First-principles data

We ran r²SCAN on a (100) slab of perovskite CaRhO3 and found that its surface energy is 1.48 J/m².

We ran r2SCAN+U on the (11-20) surface of La2MgMnO6 in R-3 and found that its surface energy is 1.34 J/m².

We ran r²SCAN on the (001) surface of Y2ZrO5 in Pnma and found that its surface energy is 1.12 J/m².

When a (10-10) slab of Ba3In in No. 176 is calculated with r²SCAN, the surface energy is 0.42 J/m².

We ran r²SCAN on a (10-11) slab of Sc4TaN5 in No. 194 and found that its surface energy is 2.41 J/m².

When a (10-11) slab of La2Fe2Co15 in No. 166 is calculated with r²SCAN, the surface energy is 1.65 J/m².

When a (01-12) slab of Sc2O in No. 164 is calculated with r²SCAN, the surface energy is 1.44 J/m².

We ran r2SCAN+rVV10 on a (10-11) slab of LiSn2Te3 in No. 164 and found that its surface energy is 0.42 J/m².

We ran r²SCAN on the (010) surface of LiMnTiO4 in C2/c and found that its surface energy is 0.88 J/m².

When a (02-21) slab of Ti3Ru4Si in No. 166 is calculated with r²SCAN, the surface energy is 3.02 J/m².

We ran r²SCAN on a (111) slab of VReBe4 in No. 216 and found that its surface energy is 3.01 J/m².

We ran r²SCAN on a (011) slab of double perovskite LiLa2SbO6 and found that its surface energy is 0.96 J/m².